First-principles data

r²SCAN gives a Zn atom (bonded to 4 O; 1.72 Å from the defect) at an O vacancy (charge 0; the missing O was bonded to 1 In, 1 Ga and 2 Zn; nearest metals Zn at 1.4 Å, Zn at 1.7 Å, In at 2.3 Å, Ga at 2.7 Å and Ga at 3.1 Å) in amorphous InGaZnO4 (cooled at 3 K/ps) (remark: not checked against measurements; a learned potential made the glass; includes a lasting rearrangement of the glass; with the core hole its sign may differ) an initial-state Zn 1s binding-energy shift (relative to its element's mean in the defect-free film) of 0.52 eV and an initial-state Zn 1s binding-energy shift (relative to the same atom without the defect) of 0.54 eV.